First-principles data

Ag3PS4 in Pmn2_1, no. 31 by HSE06 → magnetic moment 0.00 μB/atom
ordered CdTe0.75Se0.25 in P-43m, no. 215 by r2SCAN+rVV10 → magnetic moment 0.00 μB/atom
Ta6W5Ir in C2/m, no. 12 by r2SCAN → magnetic moment 0.00 μB/atom
BaBS3 in P2_1/c, no. 14 by r2SCAN → magnetic moment 0.00 μB/atom
Zn2AuBO4 in I-42m by HSE06 → magnetic moment 0.00 μB/atom
BaSrAuSi3 in Fmmm by r2SCAN → magnetic moment 0.00 μB/atom
β-La2WO6 in P212121 by r2SCAN → magnetic moment 0.00 μB/atom
LiVOF3 in P2_1, no. 4 by r2SCAN+U (remark: the magnetic order is undecided) → magnetic moment 0.17 μB/atom